Simulation summary

We ran PET-MAD-S 1.6+D3(BJ) (machine-learned potential) on LiCd2InTe4 in I-42m and found that its elastic stiffness c44 is 18.68 GPa, its isotropic Poisson ratio (VRH) is 0.331, its longitudinal sound speed in the polycrystalline material is 3.048 km s⁻¹, its transverse elastic wave velocity in the polycrystal is 1.532 km s⁻¹ and its elastic Debye temperature θ_D is 159.0 K.

When Ga5P4Sb in R3m is calculated with PET-MAD-S 1.6 (machine-learned potential), the elastic stiffness c44 is 39.48 GPa, the isotropic Poisson ratio (VRH) is 0.246, the estimated Vickers hardness (empirical correlation) is 6.545 GPa, the longitudinal sound speed in the polycrystalline material is 5.328 km s⁻¹, the transverse elastic wave velocity in the polycrystal is 3.094 km s⁻¹ and the elastic Debye temperature θ_D is 365.9 K.

When YPtAu₂ in P4/mmm is calculated with HSE, the elastic stiffness c44 is -3.93 GPa.

We ran MACE-MPA-0 (machine-learned potential) on BaPtAl₃ in I4mm and found that its elastic stiffness c44 is 43.50 GPa, its isotropic Poisson ratio (VRH) is 0.284, its longitudinal sound speed in the polycrystalline material is 4.226 km s⁻¹, its transverse elastic wave velocity in the polycrystal is 2.321 km s⁻¹ and its elastic Debye temperature θ_D is 273.7 K.

We ran PET-OMAD-S (machine-learned potential) on HfGaS in P4/nmm and found that its elastic stiffness c44 is 61.35 GPa and its isotropic Poisson ratio (VRH) is 0.297.

We ran SevenNet-l3i5 (machine-learned potential) on ScZrGa in P4/nmm (remark: doubtful: it relaxed to a cell whose proportions differ from the given one's by over 8%) and found that its elastic stiffness c44 is 31.53 GPa, its isotropic Poisson ratio (VRH) is 0.379, its longitudinal sound speed in the polycrystalline material is 4.348 km s⁻¹, its transverse elastic wave velocity in the polycrystal is 1.920 km s⁻¹ and its elastic Debye temperature θ_D is 234.5 K.

We ran MACE-MPA-0 (machine-learned potential) on YNi₃Au₂ in P6/mmm and found that its elastic stiffness c44 is 50.91 GPa, its isotropic Poisson ratio (VRH) is 0.311, its longitudinal sound speed in the polycrystalline material is 4.439 km s⁻¹, its transverse elastic wave velocity in the polycrystal is 2.326 km s⁻¹ and its elastic Debye temperature θ_D is 304.5 K.

We ran SOGGA on InGa₄AlSb₆ in P3m1 and found that its elastic stiffness c44 is 24.47 GPa, its isotropic Poisson ratio (VRH) is 0.277, its estimated Vickers hardness (empirical correlation) is 4.071 GPa, its longitudinal sound speed in the polycrystalline material is 4.011 km s⁻¹, its transverse elastic wave velocity in the polycrystal is 2.229 km s⁻¹ and its elastic Debye temperature θ_D is 239.6 K.

We ran Stillinger-Weber (force field) on Zn5STe4 in I-4m2 and found that its elastic stiffness c44 is 28.08 GPa, its isotropic Poisson ratio (VRH) is 0.330, its longitudinal sound speed in the polycrystalline material is 4.246 km s⁻¹, its transverse elastic wave velocity in the polycrystal is 2.138 km s⁻¹ and its elastic Debye temperature θ_D is 239.2 K.

We ran GGA-PBEsol on Ga₃Al₅As₄Sb₄ in R3m and found that its elastic stiffness c44 is 29.50 GPa, its isotropic Poisson ratio (VRH) is 0.269, its estimated Vickers hardness (empirical correlation) is 4.897 GPa, its longitudinal sound speed in the polycrystalline material is 4.756 km s⁻¹, its transverse elastic wave velocity in the polycrystal is 2.672 km s⁻¹ and its elastic Debye temperature θ_D is 299.4 K.

When Ba₄SbTe₂Cl in I4/mmm is calculated with SevenNet-l3i5 (machine-learned potential), the elastic stiffness c44 is 5.46 GPa, the isotropic Poisson ratio (VRH) is 0.342, the longitudinal sound speed in the polycrystalline material is 2.918 km s⁻¹, the transverse elastic wave velocity in the polycrystal is 1.431 km s⁻¹ and the elastic Debye temperature θ_D is 137.1 K.

When FeMn₄ in I4/m is calculated with MEAM (force field) (remark: not the ground state), the elastic stiffness c44 is 62.42 GPa, the isotropic Poisson ratio (VRH) is 0.365, the longitudinal sound speed in the polycrystalline material is 5.128 km s⁻¹, the transverse elastic wave velocity in the polycrystal is 2.362 km s⁻¹ and the elastic Debye temperature θ_D is 342.8 K.

We ran PET-OMat-S (machine-learned potential) on RbY₂TlTe₄ in P6̄m2 and found that its elastic stiffness c44 is 16.65 GPa, its isotropic Poisson ratio (VRH) is 0.256, its longitudinal sound speed in the polycrystalline material is 3.010 km s⁻¹, its transverse elastic wave velocity in the polycrystal is 1.723 km s⁻¹ and its elastic Debye temperature θ_D is 171.6 K.

When Sb₄S₃SeTe₂ in R3m is calculated with PET-MAD-S 1.6+D3(BJ) (machine-learned potential), the elastic stiffness c44 is 22.74 GPa and the isotropic Poisson ratio (VRH) is 0.265.

When Sc₂GeS₄ in R3̄m is calculated with MACE-MPA-0+D3(BJ) (machine-learned potential), the elastic stiffness c44 is 0.64 GPa and the isotropic Poisson ratio (VRH) is 0.429.

We ran PBEsol+D3 on ZnSb₂Te in R3m and found that its elastic stiffness c44 is 17.80 GPa and its isotropic Poisson ratio (VRH) is 0.327.